## WTiS$_4$ (space group Imma), 10 GPa
r2SCAN+SOC results
calculated electronic band gap: 0.00 eV